Ag4Cu4Rh in I4/mmm, no. 139 by MACE-MPA-0 (machine-learned potential) => single-crystal elastic constant C44 59.37 GPa, highest Gamma-point phonon wavenumber of the calculated cell 188.6 cm^-1, energy relative to the composition-weighted average of RhCu8 and RhAg8 in their I4/mmm forms 96.79 meV/atom, VRH Poisson's ratio 0.348, polycrystalline longitudinal elastic wave velocity v_l 4.140 km/s, v_t (polycrystal) 1.999 km/s
ordered In0.4Al0.6Sb in I-4m2, no. 119 by PET-MAD-S 1.6 (machine-learned potential) => single-crystal elastic constant C44 31.26 GPa, VRH Poisson's ratio 0.287, estimated Vickers hardness (empirical correlation) 3.544 GPa, polycrystalline longitudinal elastic wave velocity v_l 4.030 km/s, v_t (polycrystal) 2.204 km/s, Θ_D (elastic) 231.4 K
ordered CsYS1.5Te0.5 in P3m1, no. 156 by PET-OMAD-S (machine-learned potential) => single-crystal elastic constant C44 22.72 GPa, VRH Poisson's ratio 0.254, polycrystalline longitudinal elastic wave velocity v_l 3.924 km/s, v_t (polycrystal) 2.255 km/s, Θ_D (elastic) 240.2 K
Zn3SrHg4O8 in R-3m, no. 166 by MACE-MPA-0+D3(BJ) (machine-learned potential) => single-crystal elastic constant C44 1.27 GPa, highest Gamma-point phonon wavenumber of the calculated cell 634.3 cm^-1, energy relative to the composition-weighted average of HgZnO2 and HgSrO2 in their R-3m forms 54.47 meV/atom, VRH Poisson's ratio 0.415